Simulation summary

Within r²SCAN+rVV10, Sr5Sn2As6 [Pbam] is found to have a direction-averaged CLTE at 300 K (full QHA with r2SCAN) of 14.2 ppm/K and a percentage of the positive CTE contribution offset by negative-Grüneisen modes at 300 K (r2SCAN) of 0.00 %.

Within DFT (r2SCAN), AsPSnZn [I2₁2₁2₁] is found to have a direction-averaged CLTE at 300 K (full QHA with r2SCAN) of 6.7 ppm/K and a percentage of the positive CTE contribution offset by negative-Grüneisen modes at 300 K (r2SCAN) of 10 %.

As₂Ge₃P [C2/m] was studied in r²SCAN+rVV10, where its direction-averaged CLTE at 300 K (full QHA with r2SCAN) equals 7.0 ppm/K, its percentage of the positive CTE contribution offset by negative-Grüneisen modes at 300 K (r2SCAN) equals 4 %, its maximum directional CTE α_max (r2SCAN, 300 K) equals 8.9 ppm/K, its min. directional CLTE (r2SCAN, 300 K) equals 5.0 ppm/K and its coefficient of linear thermal expansion α along the lowest-expansion axis (300 K, vdW-corrected r²SCAN) equals 5.0 ppm/K.

Se₃Sn [P2₁/m] was studied in r²SCAN+rVV10, where its direction-averaged CLTE at 300 K (full QHA with r2SCAN) equals 31.2 ppm/K, its percentage of the positive CTE contribution offset by negative-Grüneisen modes at 300 K (r2SCAN) equals 5 % and its E·⟨α_L⟩² (⟨α_L⟩ from vdW-corrected r2SCAN at T = 300 K) equals 18.8 J/(m³ K²).